Calculated properties

Formula  Symmetry  Functional  Shortest Y–Cl bond length [Å]  Shortest K–Cl bond length [Å]  Shortest Cs–Cl bond length [Å]
Cs2KYCl6  P21/c  r2SCAN+rVV10  2.63  2.99  3.48